First-principles data

CoPtSi4 (space group P4/mmm) by AM05 (remark: doubtful: the cell and its end members may not have kept one structure) => enthalpy of mixing ΔH_mix from the Fm-3m end members CoSi2 and PtSi2 -13.67 meV atom⁻¹
Co3PtSi8 (space group Pm-3m) by r2SCAN (remark: doubtful) => enthalpy of mixing ΔH_mix from the Fm-3m end members CoSi2 and PtSi2 -0.436 meV atom⁻¹